Computed values

The point defect Se_S (next to 3 Bi) in BiSb3S2Te4 (No. 8) (substituted fraction x = 1/6) was studied in DFT (LDA) (remark: doubtful: it includes the strain energy of another functional's geometry), where its substitution energy E_sub equals 0.2 eV.
The point defect P_As (4-fold site) in FeNiAs4 (No. 166) (substituted fraction x = 1/16) was studied in DFT-PBEsol, where its substitution energy E_sub equals 0.0 eV.